Simulation summary

SrAl2ZrO6 (R32) was studied in r2SCAN meta-GGA, where its electron effective mass m* equals 1.42 m_0.
CdH2 (Pbcn) was studied in vdW-DF-C09, where its electron effective mass m* equals 0.24 m_0.